When a C-on-O substitution in rock-salt MgO (charge state +4, off-site C (interstitial–vacancy-like), free-carrier scattering neglected, defect concentration 1×10²⁰ cm⁻³, 300 K, RTA) is calculated with PBEsol (partly with r2SCAN force constants) + T-matrix and Boltzmann transport (remark: the same calculation in r2SCAN missed its lab check on dopants that give free carriers; the defect's scattering is probably a little low), the frequency below which phonons contribute 50% of κL is 5.0 THz and the phonon mean free path at 50% cumulative thermal conductivity is 26 nm. We ran HSE06 (partly with r2SCAN force constants) + T-matrix and Boltzmann transport on interstitial Al in zinc-blende GaAs [F-43m] (charge +1, no free-carrier scattering, 1e20 defects/cm³, 300 K, relaxation-time approximation) (remark: the same calculation in r2SCAN missed its lab check on dopants that give free carriers; the defect's scattering is probably a little low) and found that its frequency below which phonons contribute 50% of κL is 1.3 THz and its phonon mean free path at 50% cumulative thermal conductivity is 340 nm. We ran r2SCAN + T-matrix and Boltzmann transport on a Pt-on-C substitution in β-SiC (1 × 10²⁰ cm⁻³ defects in the +1 charge state, 1 unpaired electron each, at 300 K in the relaxation time approximation, excluding scattering by free carriers) (remark: this method missed its lab check on dopants that give free carriers; the defect's scattering is probably a little low; leaves out scattering by the defect's spin or reorientation) and found that its frequency below which phonons contribute 50% of κL is 5.9 THz and its phonon mean free path at 50% cumulative thermal conductivity is 110 nm. We ran HSE06 (partly with r2SCAN force constants) + T-matrix and Boltzmann transport on interstitial C in BN [F-43m] (charge +1, 1 unpaired electron, no free-carrier scattering, 1e20 defects/cm³, 300 K, relaxation-time approximation) (remark: the same calculation in r2SCAN missed its lab check on dopants that give free carriers; the defect's scattering is probably a little low; leaves out scattering by the defect's spin or reorientation; from a small supercell, whose images affect the defect strongly) and found that its frequency below which phonons contribute 50% of κL is 6.1 THz and its phonon mean free path at 50% cumulative thermal conductivity is 530 nm. We ran HSE06 (partly with r2SCAN force constants) + T-matrix and Boltzmann transport on Fe on In's site in ZnInGaO4 [R3m] (ordered model, charge +2, 3 unpaired electrons, no free-carrier scattering, 1e20 defects/cm³, 300 K, relaxation-time approximation) (remark: the same calculation in r2SCAN missed its lab check on dopants that give free carriers; the defect's scattering is probably a little low; leaves out scattering by the defect's spin or reorientation; the change in the bonds probably reaches beyond the atoms calculated; the real, disordered material conducts heat much less well) and found that its frequency below which phonons contribute 50% of κL is 1.5 THz and its phonon mean free path at 50% cumulative thermal conductivity is 240 nm. We ran HSE06 (partly with r2SCAN force constants) + T-matrix and Boltzmann transport on Au on Al's site in alpha-Al2O3 [R-3c] (charge +2, no free-carrier scattering, 1e20 defects/cm³, 300 K, relaxation-time approximation) (remark: the same calculation in r2SCAN missed its lab check on dopants that give free carriers; the defect's scattering is probably a little low; may not be converged in the phonon mesh) and found that its frequency below which phonons contribute 50% of κL is 4.6 THz and its phonon mean free path at 50% cumulative thermal conductivity is 27 nm. We ran HSE06 (partly with r2SCAN force constants) + T-matrix and Boltzmann transport on a substitutional Be impurity in cubic diamond (C) (-2 charge state, 1 × 10²⁰ defects per cm³, at 300 K within the relaxation time approximation, excluding scattering by free carriers) (remark: the same calculation in r2SCAN missed its lab check on dopants that give free carriers; from a small supercell, whose images affect the defect strongly) and found that its frequency below which phonons contribute 50% of κL is 8.9 THz and its phonon mean free path at 50% cumulative thermal conductivity is 960 nm. When interstitial Li in diamond cubic Si [Fd-3m] (charge +1, no free-carrier scattering, 1e20 defects/cm³, 300 K, relaxation-time approximation) is calculated with PBEsol (partly with r2SCAN force constants) + T-matrix and Boltzmann transport (remark: the same calculation in r2SCAN missed its lab check on dopants that give free carriers), the frequency below which phonons contribute 50% of κL is 2.1 THz and the phonon mean free path at 50% cumulative thermal conductivity is 880 nm. We ran r2SCAN + T-matrix and Boltzmann transport on a Pb-on-Al substitution in w-AlN (+1 charge state, 1 × 10²⁰ defects per cm³, at 300 K within the relaxation time approximation, excluding scattering by free carriers) (remark: this method missed its lab check on dopants that give free carriers; the defect's scattering is probably a little low) and found that its frequency below which phonons contribute 50% of κL is 7.2 THz and its phonon mean free path at 50% cumulative thermal conductivity is 54 nm. We ran r2SCAN + T-matrix and Boltzmann transport on Be on Si's site in zinc-blende GeSi [F-43m] (ordered model, charge -2, no free-carrier scattering, 1e20 defects/cm³, 300 K, relaxation-time approximation) (remark: this method missed its lab check on dopants that give free carriers; the change in the bonds probably reaches beyond the atoms calculated; the real, disordered material conducts heat much less well) and found that its frequency below which phonons contribute 50% of κL is 1.9 THz and its phonon mean free path at 50% cumulative thermal conductivity is 840 nm.